Simulation summary

With r2SCAN, with independent particles, we obtain for ScFe3Si2 [#191] a film's extinction coefficient k at 193 nm of 2.10 and a film's refractive index n at 193 nm of 1.93.
With r2SCAN+rVV10 with the gap of HSE06, with independent particles, we obtain for CuN3 [#141] a film's extinction coefficient k at 193 nm of 0.91 and a film's refractive index n at 193 nm of 1.63.
With r2SCAN, with independent particles, we obtain for UIrGe [Pnma] a film's extinction coefficient k at 193 nm of 2.15, a film's refractive index n at 193 nm of 1.89 and a thickness for an optical density of 3 at 193 nm of 49 nm.
Calculations on MnRhGe4 [I4/mcm] with r2SCAN, with independent particles yield a film's extinction coefficient k at 193 nm of 2.67, a film's refractive index n at 193 nm of 1.30 and a thickness for an optical density of 3 at 193 nm of 41 nm.
Calculations on Lu(SeO3)F [#2] with r2SCAN with the gap of HSE06, with independent particles yield a film's extinction coefficient k at 193 nm of 0.33 and a film's refractive index n at 193 nm of 2.22.
With r2SCAN, with independent particles, we obtain for beta-CoAl a film's extinction coefficient k at 193 nm of 2.01, a film's refractive index n at 193 nm of 2.47 and a thickness for an optical density of 3 at 193 nm of 51 nm.
Calculations on chalcopyrite ZnSiAs2 with r2SCAN with the gap of HSE06, with independent particles yield a film's extinction coefficient k at 193 nm of 2.75 and a film's refractive index n at 193 nm of 1.76.
Calculations on Li2MgSiSe4 [I-42m] with r2SCAN+rVV10 with the gap of HSE06, with independent particles yield a film's extinction coefficient k at 193 nm of 1.38 and a film's refractive index n at 193 nm of 2.46.
With r2SCAN, with independent particles, we obtain for Ni2Ru [#12] a film's extinction coefficient k at 193 nm of 2.01, a film's refractive index n at 193 nm of 1.15 and a thickness for an optical density of 3 at 193 nm of 55 nm.
Calculations on Hf2AsTe2 [R-3m] with r2SCAN, with independent particles yield a film's extinction coefficient k at 193 nm of 1.90, a film's refractive index n at 193 nm of 1.90 and a thickness for an optical density of 3 at 193 nm of 56 nm.
With r2SCAN with the gap of HSE06, with independent particles, we obtain for beta-SrCN2 a film's extinction coefficient k at 193 nm of 0.44 and a film's refractive index n at 193 nm of 2.36.
Calculations on Y2CoRu3 [#166] with r2SCAN, with independent particles yield a film's extinction coefficient k at 193 nm of 2.32 and a film's refractive index n at 193 nm of 1.22.